First-principles data

HSE06 on r²SCAN geometries gives an O atom (bonded to 2 Ga and 1 Zn; to 1 In, 2 Ga and 1 Zn without the defect; 2.62 Å from the defect) at interstitial H (charge -1; as a hydroxyl; nearest metals Ga at 2.5 Å, Zn at 2.7 Å, In at 2.7 Å, Ga at 3.0 Å and In at 3.0 Å) in amorphous In-Ga-Zn oxide (In:Ga:Zn = 1:4:1) (remark: such values missed their lab check; a learned potential made the glass; it may ionize in a larger cell; metals trap two of the electrons, and in HSE06 such forms are almost never as stable as charge +1; includes a lasting rearrangement of the glass) a ¹⁷O quadrupolar coupling constant C_Q of 5.83 MHz.

HSE06 on r²SCAN geometries gives an O atom (bonded to 1 In and 2 Ga; 2.62 Å from the defect) at an O vacancy holding one H (charge +1; as H on metal; the missing O was bonded to 1 In and 2 Ga; nearest metals Ga at 1.7 Å, In at 2.0 Å, Ga at 2.6 Å, Ga at 3.3 Å and In at 3.4 Å) in amorphous indium-gallium oxide (1:2 In:Ga) (remark: such values missed their lab check; a learned potential made the glass) a ¹⁷O quadrupolar coupling constant C_Q of 4.65 MHz.